{"formula": "melt-quenched amorphous InGaZnO4 (quench rate 270 K/ps)", "case": "Zn atom (bonded to 4 O at 1.89 to 2.11 Å) (the highest in coupling of 3 such), defect-free, quenched sample 8", "xc": "LAK on r2SCAN geometries", "remark": "such values missed their lab check; a learned potential made the glass", "⁶⁷Zn NMR quadrupolar coupling parameter C_Q [MHz]": 33.0}